Crystal  Case  Functional  Remark  E_TS relative to the separated reactants [eV]  Activation energy E_a referenced to the adsorbed state [eV]  ΔE_TS = E_TS(with inhibitor) − E_TS(without inhibitor), best site on each surface [eV]  Reaction energy before product desorption, relative to the separated reactants [eV]  ΔE_rxn (separated reactants → separated products) [eV]
amorphous SiO₂ surface bearing 4.1 OH groups per nm²  reaction O-H* + Hf(MeCp)2Me2 → O-Hf(MeCp)2Me* + CH4 (Hf(MeCp)2Me2 = dimethylbis(methylcyclopentadienyl)hafnium) at a full inhibitor layer of bis(dimethylamino)dimethylsilane (bound by SiMe2(NMe2)2 + H* → SiC4H12N* + C2H7N; 2.1 per nm²), lateral cell area: 1.45 nm²  ωB97M-V//r2SCAN+rVV10  not checked against measurements; one patch of a glass that a learned potential made; the slab has a lower form  0.49  1.50  0.95  -1.29  -1.39